First-principles data

Q: What does HSE06 hybrid DFT give for a Cu_Al center in α-Al2O3 (No. 167) (charge -1, spin 1/2, about C1 symmetry, nucleus: Al with 6 O at 1.84 to 1.98 Å, 3.54 Å from the atom with the most spin) (remark: the isotropic part lacks core polarization)?
A: The isotropic component of the aluminum-27 hyperfine interaction is 2.64 MHz and the axial hyperfine coupling constant b of ²⁷Al with A∥ = a + 2b is 0.74 MHz.

Task: estimate the PBEsol on HSE06 geometries result for Ge on Al's site in wurtzite AlN (P63mc) (charge 0, spin 1/2, about Cs symmetry, nucleus: Al with 4 N at 1.89 to 1.91 Å, 2.94 Å from the atom with the most spin, mean of 2 alike) (remark: this charge is never the stable one; the isotropic part lacks core polarization).
Answer: isotropic component of the aluminum-27 hyperfine interaction -5.98 MHz and axial hyperfine coupling constant b of ²⁷Al with A∥ = a + 2b 1.11 MHz